Calculated properties

Task: estimate the LDA result for PtCaGe in P2₁3 (remark: doubtful: it includes the strain energy of another functional's geometry).
Answer: heat of formation -0.84 eV/atom

Task: estimate the v2-sregTM result for a neutral missing titanium atom (site 1 of 4) in Al₂WTi₄C₃ in R3m (cell size N_atoms = 40).
Answer: D(E) averaged from about 0.4 eV below to about 0.4 eV above E_F 0.359 states/eV per atom

Q: What does LDA give for Ga₆InAlAs₂Sb₆ in Cm?
A: The D(E) averaged from about 0.4 eV below to about 0.4 eV above E_F is 0.060 states/eV per atom.

Task: estimate the HSE03 result for the HgNa₂K₂As₂ (112̄0) surface in R3̄m (10.6 Å thick film).
Answer: calculated band gap 1.01 eV

Task: estimate the LDA result for a neutral O interstitial in Cu2In in Cmcm (36-atom cell, Cu-rich) (remark: doubtful: it includes the strain energy of another functional's geometry).
Answer: ΔE_f -1.49 eV

Q: What does r2SCAN give for RbCs₃Br₄F₄ in Amm2?
A: The elastic Debye temperature θ_D is 148.7 K.

Q: What does BEEF-vdW give for the (010) surface of Mg2ScSn3 in Cmmm (21.4 Å film)?
A: The workfunction is 4.02 eV.

Q: What does r2SCAN+SOC give for TaVMoC2 in R3m?
A: The calculated band gap is 0.00 eV.

Task: estimate the OFR2 result for a silver-for-platinum substitution in Al₃CuNi₃Pt in P4mm (substitution level 1/4) (remark: doubtful: it includes the strain energy of another functional's geometry).
Answer: substitutional energy 1.26 eV

Task: estimate the r2SCAN result for the (10-10) surface of CuAuO2 in P63/mmc (10.3 Å film).
Answer: surface formation energy 0.73 J/m^2

Q: What does HSEsol give for Cr substituting for Co in Co3Si in P63/mmc (1 in 18) (remark: doubtful: the cells may be in different spin or electronic states, so their differences needn't come from the stated change)?
A: The D(E) averaged from about 0.4 eV below to about 0.4 eV above E_F is 0.311 states/eV per atom.

Q: What does HSEsol+SOC give for the ZnHfMg (100) surface in P4/nmm (8.0 Å thick film)?
A: The workfunction is 3.45 eV.

Q: What does PBEsol give for a neutral missing mercury atom (site 2 of 4) in Hg₄Cd₄S₅Te₃ in Pm (cell size N_atoms = 32)?
A: The calculated electronic gap between occupied and empty levels is 0.000 eV.

Q: What does r2SCANh give for a bismuth-for-antimony substitution in ScCa₂SbO₆ in P2₁/c (substitution level 1/4)?
A: The calculated maximum bandgap in the neighbourhood of the Fermi energy is 3.952 eV and the calculated electronic gap between occupied and empty levels is 3.952 eV.

Task: estimate the PBEsol result for a cobalt-for-osmium substitution (site 1 of 2) in OsSi₂ (osmium disilicide) in Cmce (substitution level 1/16) (remark: doubtful: the moment doesn't fit the electron count, so bands are partly filled on this k-mesh).
Answer: net spin magnetisation per cell 0.803 μB and maximum atom-resolved spin moment 0.358 μB

Q: What does optB86b-vdW give for InSb₃S₂Te₄ in P1?
A: The calculated electronic gap between occupied and empty levels is 0.113 eV.

Task: estimate the HSE06 result for the Al₃B₂As₅ (100) surface in Imm2 (3.7 Å thick film).
Answer: surface formation energy 0.61 J/m^2

Task: estimate the PBEsol+SOC result for a (0001) film of Ru₂Mo (about 13 Å thick, with iron in place of the outermost ruthenium).
Answer: D(E) averaged from about 0.2 eV below to about 0.2 eV above E_F 1.428 states/eV per atom, maximum atom-resolved spin moment 2.513 μB and largest orbital moment magnitude on any atom 0.101 μB

Q: What does PBEsol give for a gallium-for-boron substitution in Ru₆Hf₂B in Fm3̄m (substitution level 1/4)?
A: The substitutional energy is 3.22 eV.

Q: What does rev-vdW-DF2 give for a gold-for-palladium substitution (site 1 of 3) in ZnPd₄Sr₂P₃ in C222 (substitution level 1/12) (remark: doubtful: it includes the strain energy of another functional's geometry)?
A: The substitutional energy is 0.61 eV.

Task: estimate the r2SCAN result for a neutral In vacancy (next to 4 Sb) in In3Al3PSb5 in P3m1 (36-atom cell, from the pure elements) (remark: doubtful).
Answer: ΔE_f 2.28 eV

Task: estimate the PBEsol result for a (001) film of AgFe₂S₃ (about 11 Å thick, with tellurium in place of the outermost sulfur) (remark: doubtful).
Answer: average nearest-neighbour interatomic distance 2.207 Å, vertical distance between the top and bottom atoms 10.18 Å and nearest-neighbour separation between a substitutional atom and the host film 2.497 Å

Q: What does HSE06 give for a neutral Cu-on-Ca antisite in Ca2Cu3NiAs4 in P-4m2 (30-atom cell, from the pure elements) (remark: doubtful: it includes the strain energy of another functional's geometry)?
A: The ΔE_f is 3.56 eV.

Q: What does r2SCAN give for the AlIn₂F₆ (010) surface in C2/m (10.8 Å thick film)?
A: The D(E) averaged from about 0.2 eV below to about 0.2 eV above E_F is 0.053 states/eV per atom.